{"compound": "the reaction SiHCl3* → SiCl3* + H* on Si-terminated tetragonal WSi2(112) precovered with 9.6 CO per nm²", "system": "1.24 nm² cell", "method": "optB88-vdW//rev-vdW-DF2", "remark": "the same calculation in rev-vdW-DF2 missed its lab check on clean surfaces' barriers; the layer has a lower arrangement that the search missed; the barrier may be far too high, as the path may not begin at the reactant's lowest pose; the saddle has no imaginary mode on a rigid slab; a structure isn't fully relaxed; the surface itself rearranges; counts from the reactant's rearranged layer; the top may be too high, as its layer is in a higher form than the reactant's; the search may have missed a lower arrangement of the layer; may include a further rebuilding of the surface; the layer is metastable; the saddle is mainly another motion than the bond's breaking", "E_TS relative to the gas-phase reactant [eV]": 1.08, "TS energy shift, covered minus clean surface, gas-referenced [eV]": 1.07}
{"compound": "reaction Al(EtCp)Cl2* → AlCl2* + (EtCp)* on Al/Ru-terminated RuAl(110)", "method": "r2SCAN+rVV10//rev-vdW-DF2", "remark": "the same calculation in rev-vdW-DF2 missed its lab check; the slab's lower magnetic state isn't used", "E_TS relative to the gas-phase reactant [eV]": -3.27}
{"compound": "the reaction MoO2I2* → MoO2I* + I* on Mo(110) precovered with 14.3 Al per nm²", "system": "1.12 nm² cell", "method": "optB88-vdW//rev-vdW-DF2", "remark": "the same calculation in rev-vdW-DF2 missed its lab check on clean surfaces' barriers", "E_TS relative to the gas-phase reactant [eV]": -3.95, "TS energy shift, covered minus clean surface, gas-referenced [eV]": 1.90}
{"compound": "the reaction Rh(acac)(CO)2* → Rh(CH3C(O)CHC(CH2)O)(CO)2* + H* on Rh(211) precovered with 1.7 acac per nm²", "system": "1.78 nm² cell, acac: acetylacetonate", "method": "rev-vdW-DF2", "remark": "this method missed its lab check on clean surfaces' barriers; any barrier to entering the layer is left out", "E_TS relative to the gas-phase reactant [eV]": -2.07}
{"compound": "reaction Ni(tmeda)Cl2* → Ni(CH3N(CH2)CH2CH2N(CH3)CH3)Cl2* + H* on Al/Ni-terminated NiAl(110) precovered with 3.0 CH3CH(CH2)CH3 per nm²", "system": "1.64 nm² cell, tmeda: tetramethylethylenediamine", "method": "RPBE//rev-vdW-DF2", "remark": "the barrier may be far too high, as the path may not begin at the reactant's lowest pose; the barrier may be too low, as DFT didn't follow the whole path; may be bound too weakly, as this method favours another spin", "E_TS relative to the gas-phase reactant [eV]": 3.90, "TS energy shift, covered minus clean surface, gas-referenced [eV]": 2.29}
{"compound": "the reaction SiH4* → SiH3* + H* on Ni/Si-terminated NiSi(111) precovered with 1.9 (Cp) per nm²", "system": "1.54 nm² cell", "method": "RPBE//rev-vdW-DF2", "remark": "the surface itself rearranges; any barrier to entering the layer is left out", "E_TS relative to the gas-phase reactant [eV]": 0.20}
{"compound": "reaction CoCp(CO)2* → CoCp(CO)* + CO* on Si-terminated CoSi2(111) precovered with 16.1 Si per nm²", "system": "1.49 nm² of surface per periodic cell", "method": "RPBE//rev-vdW-DF2", "E_TS relative to the gas-phase reactant [eV]": 1.10, "TS energy shift, covered minus clean surface, gas-referenced [eV]": 0.00}
{"compound": "O2(ads) → 2 O(ads) on acac-covered Ir(111) (3.1 ligands nm⁻²)", "system": "1.61 nm² cell, acac: acetylacetonate", "method": "r2SCAN+rVV10//rev-vdW-DF2", "remark": "the same calculation in rev-vdW-DF2 missed its lab check on clean surfaces' barriers; the layer has a lower arrangement that the search missed; counts from the reactant's rearranged layer; the search may have missed a lower arrangement of the layer; any barrier to entering the layer is left out", "E_TS relative to the gas-phase reactant [eV]": -1.35}
{"compound": "reaction AlH3(N(CH3)3)* → AlH3* + N(CH3)3* on Al-terminated Al3Ti(110) precovered with 6.4 I per nm²", "system": "1.4 nm² of surface per periodic cell", "method": "r2SCAN+rVV10//rev-vdW-DF2", "remark": "the same calculation in rev-vdW-DF2 missed its lab check on clean surfaces' barriers; the layer has a lower arrangement that the search missed; any barrier to entering the layer is left out; only an estimate, as no saddle converged", "E_TS relative to the gas-phase reactant [eV]": -0.32}
{"compound": "reaction SiH3N(CH3)2* → SiH2N(CH3)2* + H* on Si-terminated IrSi(011) (axes b < a < c) precovered with 3.8 N(CH3)2 per nm²", "system": "1.57 nm² of surface per periodic cell", "method": "r2SCAN+rVV10//rev-vdW-DF2", "remark": "the same calculation in rev-vdW-DF2 missed its lab check on clean surfaces' barriers; the layer rearranges into a higher form than its reference, and a lower one may exist; any barrier to entering the layer is left out", "E_TS relative to the gas-phase reactant [eV]": -0.42}
{"compound": "the reaction CH3OH* → CH3O* + H* on Ru(0001) precovered with 9.8 CO per nm²", "system": "1.02 nm² cell", "method": "rev-vdW-DF2", "remark": "this method missed its lab check on clean surfaces' barriers; the barrier may be too high, as the path starts above the reactants' lowest state; any barrier to entering the layer is left out", "E_TS relative to the gas-phase reactant [eV]": 0.02}
{"compound": "elementary step Ti(C6H6)2* → Ti(C6H6)* + C6H6* on the Si-terminated C54-TiSi2(111) slab bearing 7.7 CH3 species per nm²", "system": "1.82 nm² of surface per periodic cell", "method": "RPBE//rev-vdW-DF2", "remark": "the surface itself rearranges", "E_TS relative to the gas-phase reactant [eV]": 2.51}
{"compound": "SiH4(ads) → SiH3(ads) + H(ads) on TaSi2(10-12) (Si termination, Ta precoverage 17.7 nm⁻²)", "system": "1.53 nm² of surface per periodic cell", "method": "r2SCAN+rVV10//rev-vdW-DF2", "remark": "the same calculation in rev-vdW-DF2 missed its lab check on clean surfaces' barriers; the layer has a lower arrangement that the search missed", "E_TS relative to the gas-phase reactant [eV]": -3.15}
{"compound": "reaction HF* → F* + H* on Si-terminated MnP-type RhSi(011) (axes b < a < c) precovered with 17.7 F per nm²", "system": "1.58 nm² of surface per periodic cell", "method": "optB88-vdW//rev-vdW-DF2", "remark": "the same calculation in rev-vdW-DF2 missed its lab check on clean surfaces' barriers; the layer has a lower arrangement that the search missed; the surface itself rearranges; the layer rearranges into a lower form than its reference; may include a further rebuilding of the surface; only an estimate, as no saddle converged; a reactant or product has no intact minimum", "E_TS relative to the gas-phase reactant [eV]": 0.93}
{"compound": "Si2H6 decomposition (Si2H6* → 2 SiH3*) on Si-terminated NbSi2(10-12) predosed with 7.8 CH3O per nm²", "system": "1.53 nm² of surface per periodic cell", "method": "rev-vdW-DF2", "remark": "this method missed its lab check on clean surfaces' barriers; the surface itself rearranges; the barrier may be too low, as DFT didn't follow the whole path", "E_TS relative to the gas-phase reactant [eV]": 2.67}
{"compound": "the reaction Pt(CH3)2(CO)2* → Pt(CH3)2(CO)* + CO* on Si-terminated PtSi(011) (axes b < a < c) precovered with 2.5 H per nm²", "system": "1.58 nm² cell", "method": "optB88-vdW//rev-vdW-DF2", "remark": "the same calculation in rev-vdW-DF2 missed its lab check on clean surfaces' barriers; only an estimate, as no saddle converged", "E_TS relative to the gas-phase reactant [eV]": -0.93, "TS energy shift, covered minus clean surface, gas-referenced [eV]": -0.11}
{"compound": "SiH3N(CH3)2(ads) → N(CH3)2(ads) + SiH3(ads) on Si-terminated MoSi2(112) (tetragonal phase) precovered with 8.1×10¹⁴ CO per cm²", "system": "1.24 nm² of surface per periodic cell", "method": "rev-vdW-DF2", "remark": "this method missed its lab check on clean surfaces' barriers; the layer has a lower arrangement that the search missed; the surface itself rearranges; counts from the reactant's rearranged layer; the top may be too high, as its layer is in a higher form than the reactant's; may include a further rebuilding of the surface", "E_TS relative to the gas-phase reactant [eV]": 1.93}
{"compound": "reaction AlI3* → AlI2* + I* on Al-terminated γ-TiAl(110) precovered with 8.8 CH3 per nm²", "system": "1.37 nm² of surface per periodic cell", "method": "optB88-vdW//rev-vdW-DF2", "remark": "the same calculation in rev-vdW-DF2 missed its lab check on clean surfaces' barriers; the layer has a lower arrangement that the search missed; the barrier may be too high, as the path starts above the reactants' lowest state; the saddle has no imaginary mode on a rigid slab; the surface itself rearranges; the search may have missed a lower arrangement of the layer; may include a further rebuilding of the surface; the layer is metastable", "E_TS relative to the gas-phase reactant [eV]": -0.03}
{"compound": "splitting of surface-bound CoH(PF3)4 into surface-bound Co(PF3)4 and H on the Co/Si-terminated (100) face of CoSi already carrying 2.6 PF3 adsorbates per square nanometer", "system": "1.56 nm² of surface per periodic cell", "method": "RPBE//rev-vdW-DF2", "E_TS relative to the gas-phase reactant [eV]": 1.59}
{"compound": "the reaction MoOCl4* → MoOCl3* + Cl* on Si-terminated Mo3Si(110) precovered with 5.2 I per nm²", "system": "1.35 nm² cell", "method": "r2SCAN+rVV10//rev-vdW-DF2", "remark": "the same calculation in rev-vdW-DF2 missed its lab check on clean surfaces' barriers; any barrier to entering the layer is left out; only an estimate, as no saddle converged", "E_TS relative to the gas-phase reactant [eV]": -2.18}